At the DD-r²SCAN level, a tantalum interstitial (Taᵢ) in m-HfO₂ (net spin 1 μB at charge 0 and 0 μB at charge -1) (remark: such barriers missed their lab check, and real ones can be far lower) shows a classical thermal barrier for electron capture from the 1D configuration-coordinate model, starting charge state 0 of 0.05 eV and an E_b (Marcus), electron capture, q = 0 of 0.05 eV.